| Formula | System | Theory | Remark | Binding energy to a neighbouring Ru vacancy (positive if they attract) [eV] |
|---|---|---|---|---|
| Nb atom occupying an Ru site in amorphous Ru72B28 | sample mean, one value per site | PBEsol on r²SCAN geometries | not checked against measurements; a learned potential made the glass; some hops differ from the host atom's; only 2 sites gave a value; sites were chosen for an easy hop of the host's atom | 0.24 |